crystal, system, functional, remark, E(q) − [E(q+1) + E(q−1)]/2 (positive means charge state q is never stable) [eV]
reduced-density amorphous InGaZnO₄ (ρ = 5.24 g cm⁻³), "O vacancy (charge +1; the missing O was bonded to 2 Ga and 2 Zn; nearest metals Ga at 1.7 Å, Zn at 2.1 Å, Zn at 2.3 Å, Ga at 2.6 Å and Zn at 3.5 Å)", HSE, not checked against measurements; a learned potential made the glass; the structure isn't a minimum in HSE06, 1.28